Computed values

Cd$_{2}$F$_{6}$Sn [P-31m] by r²SCAN+rVV10 → density 5.38 g/cm^3, energy above the lowest-energy combination of other phases 108 meV atom⁻¹, energy of cohesion 3.66 eV atom⁻¹
BaNa$_{4}$O$_{3}$ [C2/m] by DFT-r2SCAN → density 3.61 g/cm^3, energy above the lowest-energy combination of other phases 50 meV atom⁻¹, energy of cohesion 3.51 eV atom⁻¹
Ta2Sn2C [P-3m1] by DFT-PBEsol → density 11.21 g/cm^3, DOS at the Fermi level 0.44 per eV per atom
Hg2InTaO6 [R-3] by r²SCAN+rVV10 → density 10.38 g/cm^3, energy above the lowest-energy combination of other phases 52 meV atom⁻¹, energy of cohesion 4.69 eV atom⁻¹
B$_{6}$Cd$_{2}$Hf$_{5}$Sn$_{3}$ [P3m1] by DFT-r2SCAN → density 10.29 g/cm^3, energy above the lowest-energy combination of other phases 32 meV atom⁻¹, energy of cohesion 5.73 eV atom⁻¹, DOS at the Fermi level 0.19 per eV per atom
ordered Rb$_{0.5}$K$_{0.5}$I [Fm-3m] by r²SCAN+rVV10 → density 3.93 g/cm^3, energy above the lowest-energy combination of other phases 25 meV atom⁻¹, energy of cohesion 2.84 eV atom⁻¹
ClIPb [P4/nmm] by r²SCAN+rVV10 → density 6.74 g/cm^3, energy above the lowest-energy combination of other phases 15 meV atom⁻¹, energy of cohesion 3.05 eV atom⁻¹
AlW [P4/nmm] by DFT-PBE → density 11.22 g/cm^3, energy above the lowest-energy combination of other phases 22 meV atom⁻¹, energy of cohesion 6.01 eV atom⁻¹, DOS at the Fermi level 0.45 per eV per atom
O$_{4}$TeZr [P2$_{1}$/c] by r²SCAN+D4 → density 6.07 g/cm^3
r-Al$_{2}$Ti by DFT-r2SCAN → density 3.59 g/cm^3, energy above the lowest-energy combination of other phases -20 meV atom⁻¹, energy of cohesion 4.43 eV atom⁻¹, DOS at the Fermi level 0.34 per eV per atom; vs measured: density = 3.512 g/cm³ (X-ray density)
orthorhombic Ca$_{2}$Si by DFT-r2SCAN → density 2.18 g/cm^3, energy above the lowest-energy combination of other phases -43 meV atom⁻¹, energy of cohesion 3.49 eV atom⁻¹; vs measured: density = 2.17 g/cm³ (PbCl2 type)
HKSSi [Pnma] by r²SCAN+rVV10 → density 2.05 g/cm^3, energy above the lowest-energy combination of other phases 30 meV atom⁻¹, energy of cohesion 3.55 eV atom⁻¹